Calculated properties

According to r2SCAN+rVV10, one Ar atom on free-standing monolayer 1H-WS2 with two S vacancies, one in each face and as close as they can be (activated complex for permeation) (remark: bonds of the sheet break open; new bonds form within the sheet; an electronic state is unsure; within the noise) has a real wavenumber along the path with the sheet held still of 52 cm-1.
At the r2SCAN+rVV10 level, a single HF molecule on freestanding graphene with a pore formed by removing one six-carbon ring and substituting O for the 6 edge atoms (activated complex for permeation) (remark: within the noise) shows a real wavenumber along the path with the sheet held still of 55 cm-1.